## Ga3AlP2SbAs (P1), at 4 GPa
DFT (r2SCAN) results
volume: 21.8 Å³/atom